monoclinic hafnium dioxide in P2_1/c, monoclinic, Y incorporated on the Hf sublattice adjacent to Si incorporated on the Hf sublattice, charge 0, spin 1/2, about C1 symmetry, nucleus: Hf with 7 O at 2.01 to 2.27 Å, 2.12 Å from the atom with the most spin by PBEsol on HSE06 geometries (remark: a lower, rearranged state exists; the isotropic part lacks core polarization) => isotropic ¹⁷⁷Hf hyperfine coupling a -15.0 MHz, axial ¹⁷⁷Hf hyperfine coupling b (A∥ = a + 2b) 0.65 MHz